Calculated properties

Nb$_{5}$Pt (space group Cmmm, No. 65) was studied in r2SCAN, where its D(E$_{F}$) with spin-orbit interaction equals 0.76 per eV per atom and its E$_{coh}$ (SOC) equals 6.40 eV atom⁻¹.
Cs2Pu3Br8 (space group C2/m) was studied in r2SCAN+rVV10, where its D(E$_{F}$) with spin-orbit interaction equals 0.43 per eV per atom.